When wurtzite beryllium telluride is calculated with PBE, the static permittivity is 8.4. When SnCdZn2O4 (Pm) is calculated with MACE-MPA-0 (machine-learned potential), the volume is 14.7 Å³ per atom.